DFT results

Cr on Hf's site in monoclinic HfO2 in P21/c (net spin 1 μB at charge +1 and 2 μB at charge 0) was studied in r2SCAN (remark: such values missed their lab check), where its 1D effective phonon energy ħΩ, charge +1, +1/0 CCD equals 28 meV, its energy released on relaxing charge state 0 from the equilibrium geometry of charge state +1 to its own equals 1.05 eV, its Huang–Rhys S of the final charge state 0 after a vertical transition at the geometry of charge state +1 equals 30, its 1D effective phonon energy ħΩ, charge 0, +1/0 CCD equals 29 meV and its emission linewidth at 0 K for electron capture by the +1 charge state equals 0.52 eV.

Within HSE06, Li on Zn's site next to interstitial H in InGaZnO4 in P2/m (with its cations ordered, net spin 1 μB at charge +1 and 0 μB at charge 0) (remark: such values missed their lab check) is found to have a 1D effective phonon energy ħΩ, charge +1, +1/0 CCD of 27 meV, an energy released on relaxing charge state 0 from the equilibrium geometry of charge state +1 to its own of 1.14 eV, a Huang–Rhys S of the final charge state 0 after a vertical transition at the geometry of charge state +1 of 30, a 1D effective phonon energy ħΩ, charge 0, +1/0 CCD of 34 meV and an emission linewidth at 0 K for electron capture by the +1 charge state of 0.53 eV.